First-principles data

Pd2Al3 (space group P-3m1), free-standing 0.97 nm diameter [0001] nanowire, 24 atoms per repeat, as Al14Pd10 by r2SCAN meta-GGA (remark: not checked against measurements) => energy ΔE above the bulk crystal at T = 0 K with Pd metal as the reservoir for atoms in excess of stoichiometry 0.619 eV atom⁻¹, 0 K surface excess energy per nominal area with a metallic Pd reservoir for off-stoichiometric atoms 1.51 J m-2
IrSi (space group Pnma, no. 62), unsupported 1.26-nm-thick nanosheet with (001) faces, made, 16-atomic-layer slab, Si-terminated on both sides, unrelaxed spacing of 0.89 Å to the subsurface Ir layer by RPBE on rescaled r²SCAN geometries (remark: not checked against measurements) => per-atom excess energy E_exc vs. bulk (0 K) 0.285 eV atom⁻¹, surface excess energy based on nominal area at 0 K 1.98 J m-2
AlNb3 (space group Pm-3n, no. 223), unsupported 0.2-nm-thick nanosheet with (100) faces, made, thickness 1 atomic layer(s), Al/Nb surfaces on both sides by PBEsol on rescaled r²SCAN geometries (remark: not checked against measurements) => energy ΔE above the bulk crystal at T = 0 K with Al metal as the reservoir for atoms in excess of stoichiometry 2.717 eV atom⁻¹, 0 K surface excess energy per nominal area with a metallic Al reservoir for off-stoichiometric atoms 2.45 J m-2
Al3Zr (space group I4/mmm, no. 139), free-standing [100] nanowire (d = 0.81 nm), D0_23, 12-atom axial repeat (Al9Zr3) by RPBE on rescaled r²SCAN geometries (remark: not checked against measurements) => per-atom excess energy E_exc vs. bulk (0 K) 0.938 eV atom⁻¹, surface excess energy based on nominal area at 0 K 1.73 J m-2
Re (space group P63/mmc, no. 194), unsupported 4.02-nm-thick nanosheet with (0001) faces, made, 18-layer slab by RPBE on rescaled r²SCAN geometries (remark: not checked against measurements) => per-atom excess energy E_exc vs. bulk (0 K) 0.112 eV atom⁻¹, surface excess energy based on nominal area at 0 K 2.42 J m-2